BiPdNb [I4/mmm, No. 139]
functional: r²SCAN
calculated bandgap energy: 0.00 eV

Y2O5C [Cmcm, No. 63]
functional: HSE06
calculated bandgap energy: 6.03 eV

Nd5CeN6 [C2/m, No. 12]
functional: r²SCAN
remark: 4f levels left out
calculated bandgap energy: 0.00 eV

Rb3CdB5O10 [P21/c]
functional: HSE06
calculated bandgap energy: 5.50 eV

CuAg2BaF6 [P2_1/c, No. 14]
functional: HSE06
calculated bandgap energy: 3.66 eV

MnMgF4 [P2_1/c, No. 14]
functional: HSE06
calculated bandgap energy: 5.56 eV

KSrPuO4 [Cm]
functional: HSE06
calculated bandgap energy: 2.82 eV

FeKB4O6F3 [P2_1/c, No. 14]
functional: r²SCAN+U
calculated bandgap energy: 3.54 eV